Computed values

[hybrid DFT (HSE06)] Ga4Ag3PdSrBa [I212121]: formation energy = -0.40 eV per atom